DFT results

According to TM, La₆Pd₁₂PtZn₄ (No. 229) (well-separated dopants) has a density of states within about 0.4 eV of the Fermi energy of 0.398 states/eV per atom. At the LDA level, Ta2NbSe6H3 (Cm) shows a ΔEf of -0.8 eV per atom. At the HSE06 level, a S_Se center in CaLaSe₂ (No. 141) (on 1 of 16 sublattice sites) (remark: doubtful: it includes the strain energy of another functional's geometry) shows a substitutional energy of -0.2 eV. At the PBEsol level, a Sn_Si center (site 4 of 5) in Ge₂Si₅C (No. 8) (on 1 of 30 sublattice sites) shows a substitutional energy of 0.2 eV. According to HISS, a Se_S center (site 4 of 6) in a sheet of Sb₃AsS₆ (on 1 of 18 sublattice sites) (remark: doubtful: it relaxed to a cell whose proportions differ from the given one's by over 8%) has an electron affinity χ of 4.0 eV. At the PBEsol level, a W_Hf center in HfNi₂ZnAl₄ (No. 139) (on 1 of 4 sublattice sites) shows a substitutional energy of 1.2 eV. At the HSE06 level, a (11-20)-oriented surface of Rb₂K₂BeAs₂ (No. 166) (t_film = 14.2 Å) shows an electron affinity χ of 2.1 eV. At the SOGGA11 level, Zn3V2O8 (R-3m) shows a ΔEf of -1.5 eV per atom. According to LDA, Ta4SeS7 (R3m) (remark: doubtful: it includes the strain energy of another functional's geometry) has a ΔE_mix vs. R-3m TaSe₂ and R-3m TaS₂ of -0.034 meV/atom. At the r2SCAN level, Ti₂SiAs₃ (No. 115) shows an a-axis lattice constant of 3.520 angstrom and a c-axis length of 7.815 angstrom. According to rMS-RPBEl, a (10-11)-oriented surface of MnNiSe₃ (No. 148) (t_film = 10.1 Å) (remark: doubtful) has a density of states within about 0.2 eV of the Fermi energy of 0.500 states/eV per atom, a spin polarisation in the vicinity of the Fermi level of 10.48 % and a largest on-site spin moment of 3.216 Bohr magnetons. According to PBEsol+DMFT, HfMnAu₄ (No. 123) has a maximum dynamically screened moment of a d shell in the paramagnetic state of 3.837 Bohr magnetons and a highest instantaneous on-site magnetic moment of the d electrons of 3.931 Bohr magnetons. At the MACE-MPA-0 (machine-learned potential) level, NbV4Pt5 (P4/mmm) shows a B0 of 245 GPa. According to HISS, FePd₄CoPt₃ (No. 8) has a computed energy gap of 0.0 eV. According to LDA, a Pb_Al center (site 3 of 4) in In₃Al₄P₆As (No. 8) (on 1 of 12 sublattice sites) (remark: doubtful: it includes the strain energy of another functional's geometry) has a substitutional energy of 2.2 eV. According to r2SCAN, a (11-20)-oriented surface of Ti₂RhC (No. 166) (t_film = 5.9 Å) has a WF of 3.5 eV. At the HISS level, Be₂Re (No. 194) shows a density of states within about 0.4 eV of the Fermi energy of 0.253 states/eV per atom. At the HSE06 level, the (010) surface of BiAs3Se6 (P21/m) (7.7 Å film) (remark: doubtful: it includes the strain energy of another functional's geometry) shows a surface energy of 0.1 J m⁻². At the r2SCAN level, CdZnO₂ (No. 12) shows a cell volume per atom of 11 Å3/atom. At the WC level, a neutral In_Ni center (next to 8 In and 3 Ni) in Ni₅AgIn₉ (No. 157) (periodic cell with 30 atoms) shows a density of states within about 0.4 eV of the Fermi energy of 0.292 states/eV per atom. At the HSE06 level, a neutral V_Pd center (site 3 of 4) in PtPd₉Au₂ (No. 123) (periodic cell with 24 atoms) shows a density of states within about 0.4 eV of the Fermi energy of 0.999 states/eV per atom. At the HISS level, Ir3Ni4 (I4/mmm) shows a density of states within about 0.4 eV of the Fermi energy of 0.696 states/eV per atom. At the EV93 level, the (001) surface of Y2Pt6Al (C2/m) (12.0 Å film) shows a WF of 4.0 eV. According to PET-MAD-S 1.6+D3(BJ) (machine-learned potential), CaSb2F12 (P-1) has a cell volume per atom of 14 Å3/atom.